Formula; Symmetry; Method; Result
rock-salt SbTh; -; r2SCAN+rVV10; "avg. Bader vol. (Th) 25.6 Å³; avg. Bader vol. (Sb) 38.4 Å³"
half-Heusler PtSnTi; -; DFT (r2SCAN); "avg. Bader vol. (Ti) 11.1 Å³; avg. Bader vol. (Pt) 26.7 Å³; avg. Bader vol. (Sn) 21.4 Å³"
YNi4In; Cmmm; DFT (r2SCAN); "avg. Bader vol. (Y) 15.1 Å³; avg. Bader vol. (Ni) 14.1 Å³; avg. Bader vol. (In) 18.6 Å³"
CdAlAsSe; R3m; r2SCAN+rVV10; "avg. Bader vol. (Cd) 21.8 Å³; avg. Bader vol. (Al) 7.5 Å³; avg. Bader vol. (As) 38.3 Å³; avg. Bader vol. (Se) 32.8 Å³"
BaO6V2; C222; DFT (r2SCAN); "avg. Bader vol. (Ba) 23.7 Å³; avg. Bader vol. (V) 7.7 Å³; avg. Bader vol. (O) 17.1 Å³"
Cu2PtTiZn; P21/m; DFT (r2SCAN); "avg. Bader vol. (Ti) 9.6 Å³; avg. Bader vol. (Pt) 20.2 Å³; avg. Bader vol. (Cu) 12.9 Å³; avg. Bader vol. (Zn) 12.2 Å³"
La3Mg2Pd2Si4; Immm; DFT (r2SCAN); "avg. Bader vol. (La) 22.6 Å³; avg. Bader vol. (Mg) 6.9 Å³; avg. Bader vol. (Pd) 23.9 Å³; avg. Bader vol. (Si) 28.4 Å³"
CsLaCdS3; Cmcm; r2SCAN+rVV10; "avg. Bader vol. (Cs) 38.5 Å³; avg. Bader vol. (La) 21.1 Å³; avg. Bader vol. (Cd) 19.4 Å³; avg. Bader vol. (S) 34.6 Å³"
Li8InO6; R-3; DFT (r2SCAN); "avg. Bader vol. (Li) 2.9 Å³; avg. Bader vol. (In) 11.4 Å³; avg. Bader vol. (O) 16.6 Å³"
Ir3MnNp2; R-3m; DFT (r2SCAN); "avg. Bader vol. (Np) 18.8 Å³; avg. Bader vol. (Mn) 11.3 Å³; avg. Bader vol. (Ir) 19.6 Å³"
InIr2NiZn2Zr3; Amm2; DFT (r2SCAN); "avg. Bader vol. (Zr) 13.7 Å³; avg. Bader vol. (Ni) 15.7 Å³; avg. Bader vol. (Ir) 24.2 Å³; avg. Bader vol. (Zn) 15.0 Å³; avg. Bader vol. (In) 19.4 Å³"
Y2Rh2Zn; Immm; DFT (r2SCAN); "avg. Bader vol. (Y) 15.7 Å³; avg. Bader vol. (Rh) 25.2 Å³; avg. Bader vol. (Zn) 17.1 Å³"